DFT results

According to GGA-PBEsol, Hf₃W₃Zr₂C₄ (P3m1) (ε_biax = +1.2% in the (0001) plane) has a V/N of 14.8 Å³/atom.
At the LDA+U level, quadruple perovskite SrCu₃Ru₄O₁₂ shows a DOS near EF (about ±0.4 eV) of 0.785 states/eV per atom, a spin polarization P close to the Fermi level of 15.76 % and a maximum site-projected spin moment of 0.322 μB.